With r²SCAN, we obtain for a Zn atom (bonded to 5 O at 1.99 to 2.19 Å) (the lower in coupling of 2 such) in low-density a-InGaZnO₄ (ρ = 5.24 g/cm³) (defect-free, quenched sample 5) (remark: such values missed their lab check; a learned potential made the glass) a ⁶⁷Zn quadrupole coupling constant (C_Q) of -17.0 MHz and a quadrupolar asymmetry of 0.71.
Calculations on a Zn atom (bonded to 5 O at 2.01 to 2.17 Å) in amorphous InGaZnO_x (In/Ga/Zn molar ratio 1/1/2) (defect-free, quenched sample 1) with r²SCAN (remark: such values missed their lab check; a learned potential made the glass; the sign means little, as η is near 1) yield a ⁶⁷Zn quadrupole coupling constant (C_Q) of -16.9 MHz and a quadrupolar asymmetry of 0.91.
With HSE06 on r²SCAN geometries, we obtain for a Zn atom (bonded to 4 O at 1.87 to 2.08 Å) in amorphous InGaZnO_x (In/Ga/Zn molar ratio 1/3/6) (defect-free, quenched sample 1) (remark: such values missed their lab check; a learned potential made the glass; the sign means little, as η is near 1) a ⁶⁷Zn quadrupole coupling constant (C_Q) of 25.2 MHz.
With HSE06 on r²SCAN geometries, we obtain for a Zn atom (bonded to 4 O and 1 H; to 5 O without the defect; 1.73 Å from the defect) at an O vacancy holding two H (charge +2; as one H on metal and a hydroxyl; the missing O was bonded to 2 In and 2 Zn; nearest metals Zn at 1.8 Å, Zn at 2.3 Å, In at 2.5 Å, In at 2.6 Å and Zn at 2.8 Å) in a-In-Zn-O (cation ratio In:Zn = 1:3) (remark: such values missed their lab check; a learned potential made the glass) a ⁶⁷Zn quadrupole coupling constant (C_Q) of 15.0 MHz.
With LAK on r²SCAN geometries, we obtain for a Zn atom (bonded to 5 O; 2.29 Å from the defect) at interstitial H (charge -1; as a hydroxyl; nearest metals Zn at 2.3 Å, Zn at 2.3 Å, Zn at 2.5 Å, In at 2.6 Å and Ga at 2.7 Å) in amorphous InGaZnO_x (In/Ga/Zn molar ratio 5/1/6) (remark: such values missed their lab check; a learned potential made the glass; it may ionize in a larger cell; metals trap two of the electrons, and in HSE06 such forms are almost never as stable as charge +1; includes a lasting rearrangement of the glass) a ⁶⁷Zn quadrupole coupling constant (C_Q) of -11.2 MHz.
Calculations on a Zn atom (bonded to 5 O at 1.94 to 2.15 Å) in a-Ga-Zn-O (cation ratio Ga:Zn = 1:2) (defect-free, quenched sample 2) with HSE06 on r²SCAN geometries (remark: such values missed their lab check; a learned potential made the glass) yield a ⁶⁷Zn quadrupole coupling constant (C_Q) of -16.1 MHz.
With HSE06 on r²SCAN geometries, we obtain for a Zn atom (with a share of the trapped electrons; neighbours O at 2.00, 2.01 and 2.06 Å; nearest metal Ga at 2.56 Å; 1.79 Å from the defect) at an O vacancy (charge 0; the missing O was bonded to 1 Ga and 3 Zn; nearest metals Zn at 1.5 Å, Ga at 1.7 Å, Zn at 1.8 Å, Zn at 2.5 Å and Ga at 3.3 Å) in a-Ga-Zn-O (cation ratio Ga:Zn = 1:1) (remark: such values missed their lab check; a learned potential made the glass; the sign means little, as η is near 1) a ⁶⁷Zn quadrupole coupling constant (C_Q) of 16.3 MHz and a quadrupolar asymmetry of 0.99.